DFT results

With LDA, we obtain for Ga4Al4P7As in No. 156 a computed maximum gap around the Fermi energy of 1.073 eV and a computed E_gap (HOMO-LUMO) of 1.073 eV.
With HSE06@PBE, we obtain for orthorhombic SiS2 a computed maximum gap around the Fermi energy of 3.715 eV and a computed E_gap (HOMO-LUMO) of 3.715 eV.
With PBEsol0, we obtain for the neutral oxygen self-interstitial in normal spinel MgGa2O4 (28-atom supercell) a computed maximum gap around the Fermi energy of 4.980 eV and a computed E_gap (HOMO-LUMO) of 4.980 eV.
With r2SCAN, we obtain for a neutral La vacancy (site 3 of 3) in La3LuO6 in Cm (30-atom cell) a computed maximum gap around the Fermi energy of 4.025 eV and a computed E_gap (HOMO-LUMO) of 0.100 eV.
Calculations on a nitrogen substitutional on oxygen (5-fold site) in Na3SbO4 in No. 13 (dopant: N, 6.25%) with HSE06@PBE yield a computed maximum gap around the Fermi energy of 2.466 eV, a computed E_gap (HOMO-LUMO) of 2.466 eV, a net spin magnetic moment per cell of 1 μ_B and a highest spin magnetic moment among all atomic sites of 0.291 μ_B.
Calculations on a zirconium substitutional on scandium in ScAl3O6 in No. 146 (sublattice concentration 1/4) with PBEsol yield a computed maximum gap around the Fermi energy of 5.030 eV and a computed E_gap (HOMO-LUMO) of 0.000 eV.
Calculations on an indium substitutional on germanium (site 2 of 3) in Ge3BrI5 in No. 156 (dopant: In, 16.7%) with HSEsol yield a computed maximum gap around the Fermi energy of 0.202 eV, a computed E_gap (HOMO-LUMO) of 0.000 eV and a highest spin magnetic moment among all atomic sites of 0.365 μ_B.
Calculations on a sheet of Bi2ScSbSe2Te4 with HSE06 yield a computed maximum gap around the Fermi energy of 1.316 eV and a computed E_gap (HOMO-LUMO) of 1.316 eV.
With PBE0, we obtain for a magnesium substitutional on bismuth (6-fold site) in LaBi2FeO6 in No. 146 (sublattice concentration 1/8) (remark: doubtful) a computed maximum gap around the Fermi energy of 2.272 eV.
With LDA, we obtain for a bromine substitutional on selenium in Sn2S3Se in No. 44 (sublattice concentration 1/4) a computed maximum gap around the Fermi energy of 0.470 eV and a computed E_gap (HOMO-LUMO) of 0.000 eV.
With LDA, we obtain for HfSSe in No. 8 a computed maximum gap around the Fermi energy of 0.469 eV and a computed E_gap (HOMO-LUMO) of 0.469 eV.
Calculations on Ge3Si5 in No. 25 with HSE06@PBE yield a computed maximum gap around the Fermi energy of 0.929 eV and a computed E_gap (HOMO-LUMO) of 0.929 eV.
When undoped HfS2 (P-3m1) is measured, the band gap is 1.96 eV. Calculations on a chlorine substitutional on sulfur in 1T-HfS2 in No. 164 (sublattice concentration 1/18) with r²SCAN+D3(BJ) yield a computed maximum gap around the Fermi energy of 1.472 eV and a computed E_gap (HOMO-LUMO) of 0.000 eV.
Calculations on Hf3ZrS7Se in No. 1 with LDA yield a computed maximum gap around the Fermi energy of 0.520 eV and a computed E_gap (HOMO-LUMO) of 0.520 eV.
When undoped Si3N4 (amorphous) is measured, the band gap is 5.0 eV (stoichiometric). Calculations on a neutral Li interstitial in willemite-II Si3N4 in I-43d (28-atom cell) with PBE yield a computed maximum gap around the Fermi energy of 3.706 eV and a computed E_gap (HOMO-LUMO) of 0.000 eV.
Calculations on Cd2SeTe in P-4m2 with PBE yield a computed maximum gap around the Fermi energy of 0.397 eV and a computed E_gap (HOMO-LUMO) of 0.397 eV.